Hf2ZrC2N (space group P3m1), Nb substituting for Hf (next to 3 C and 3 N), 1 in 8 by PBEsol+DMFT => largest long-lived d-shell local moment in the paramagnetic state 0.060 Bohr magnetons, largest equal-time local magnetic moment of any d shell 1.639 Bohr magnetons